First-principles data

We ran DFT-PBEsol on orthorhombic Ta₂O₅ (Pmmn) (+0.75% biaxial strain in the (001) plane) and found that its longest distance from Ta to its first shell of neighbours is 2.210 Å and its strain normal to the (001) plane is -0.300 %.

We ran DFT-PBEsol on monoclinic Mo₆WTa (Pm) (+0.5% biaxial strain in the (001) plane) and found that its longest distance from Ta to its first shell of neighbours is 2.768 Å and its strain normal to the (001) plane is -0.467 %.

When orthorhombic Ti₃TaSi₂Ge₂ (Pmmm) (+1.5% uniaxial strain along [010]) is calculated with DFT-r2SCAN, the longest distance from Ta to its first shell of neighbours is 2.971 Å and the mean transverse strain is -0.298 %.

We ran DFT-PBEsol on orthorhombic Co₂Rh₂Ru₂TiTa (Pmmm) (-1.2% biaxial strain in the (001) plane) and found that its longest distance from Ta to its first shell of neighbours is 2.685 Å and its strain normal to the (001) plane is 1.318 %.